Crystal, Symmetry, System, Functional, Remark, Result
rhombohedral RuCu₃O₆, R3̄, "Os incorporated on the Ru sublattice (OsRu) (site 2 of 2), sublattice concentration 1/4", r2SCAN, "doubtful: the cells may be in different spin or electronic states, so their differences needn't come from the stated change", average distance from the dopant site to its 6 nearest neighbors 1.897 Å; per-atom volume change ΔV/V0 0.860 %
tetragonal BaAu₂AgGa, I4̄m2, "(100) surface plane, film thickness 8.9 Å", r²SCAN+SOC, -, workfunction 3.44 eV
orthorhombic Sc₂GaAlAs₄, Amm2, -, SevenNet-l3i5 (machine-learned potential), -, heat of formation -0.57 eV atom⁻¹
orthorhombic TlO₄Cl, -, "(001) surface plane, film thickness 3.7 Å", PBEsol, -, surface energy γ 0.10 J/m2